Calculated properties

Calculations on Ca2RhCu in P2_1/m with r2SCAN meta-GGA yield a mean Bader basin volume (Ca) of 15.3 Å³, a mean Bader basin volume (Rh) of 34.1 Å³ and a mean Bader basin volume (Cu) of 26.2 Å³.
With r2SCAN meta-GGA, we obtain for La2YPd2 in P4/mbm a mean Bader basin volume (La) of 24.6 Å³, a mean Bader basin volume (Y) of 24.4 Å³ and a mean Bader basin volume (Pd) of 29.3 Å³.
With r2SCAN meta-GGA, we obtain for La2Ge2Si in C2/m a mean Bader basin volume (La) of 23.9 Å³, a mean Bader basin volume (Ge) of 26.9 Å³ and a mean Bader basin volume (Si) of 22.1 Å³.
With r2SCAN meta-GGA, we obtain for ScAuIn2 in I4/mmm a mean Bader basin volume (Sc) of 12.1 Å³, a mean Bader basin volume (Au) of 24.2 Å³ and a mean Bader basin volume (In) of 23.9 Å³.
Calculations on SrPd5In7 in Imm2 with r2SCAN meta-GGA yield a mean Bader basin volume (Sr) of 18.7 Å³, a mean Bader basin volume (Pd) of 20.0 Å³ and a mean Bader basin volume (In) of 20.6 Å³.
With r2SCAN+U, we obtain for Sr2CuO2Cl2 in I4/mmm a mean Bader basin volume (Sr) of 16.6 Å³, a mean Bader basin volume (Cu) of 9.8 Å³, a mean Bader basin volume (O) of 12.6 Å³ and a mean Bader basin volume (Cl) of 27.8 Å³.
Calculations on Mn2CoSi in Pmmm with r2SCAN meta-GGA yield a mean Bader basin volume (Mn) of 10.8 Å³, a mean Bader basin volume (Co) of 12.1 Å³ and a mean Bader basin volume (Si) of 13.6 Å³.
With r2SCAN meta-GGA, we obtain for Y8CSe3S3 in R-3m a mean Bader basin volume (Y) of 18.3 Å³, a mean Bader basin volume (C) of 21.8 Å³, a mean Bader basin volume (Se) of 32.1 Å³ and a mean Bader basin volume (S) of 28.1 Å³.
With r2SCAN meta-GGA, we obtain for Ca4ZnAl in P4/mmm a mean Bader basin volume (Ca) of 19.8 Å³, a mean Bader basin volume (Zn) of 53.9 Å³ and a mean Bader basin volume (Al) of 51.2 Å³.
Calculations on SrPd2Au in R-3m with r2SCAN meta-GGA yield a mean Bader basin volume (Sr) of 18.1 Å³, a mean Bader basin volume (Pd) of 20.3 Å³ and a mean Bader basin volume (Au) of 22.0 Å³.
With r2SCAN meta-GGA, we obtain for Pd3Au2Sn2 in R-3m a mean Bader basin volume (Pd) of 16.6 Å³, a mean Bader basin volume (Au) of 20.4 Å³ and a mean Bader basin volume (Sn) of 17.1 Å³.
With r2SCAN+rVV10, we obtain for Tl3HoSb2Se6 in C2/m a mean Bader basin volume (Tl) of 30.2 Å³, a mean Bader basin volume (Ho) of 16.3 Å³, a mean Bader basin volume (Sb) of 22.2 Å³ and a mean Bader basin volume (Se) of 31.3 Å³.
Calculations on Ag3MnBr7 in Cm with r2SCAN+U+rVV10 yield a mean Bader basin volume (Ag) of 20.4 Å³, a mean Bader basin volume (Mn) of 11.6 Å³ and a mean Bader basin volume (Br) of 34.7 Å³.
Calculations on CoPdAs6 in C2/m with r2SCAN meta-GGA yield a mean Bader basin volume (Co) of 11.7 Å³, a mean Bader basin volume (Pd) of 17.5 Å³ and a mean Bader basin volume (As) of 20.0 Å³.
Calculations on La2Co2Cu in Immm with r2SCAN meta-GGA yield a mean Bader basin volume (La) of 22.9 Å³, a mean Bader basin volume (Co) of 18.0 Å³ and a mean Bader basin volume (Cu) of 18.1 Å³.
With r2SCAN+rVV10, we obtain for Rb3SbH2 in P-1 a mean Bader basin volume (Rb) of 32.2 Å³, a mean Bader basin volume (Sb) of 61.5 Å³ and a mean Bader basin volume (H) of 16.5 Å³.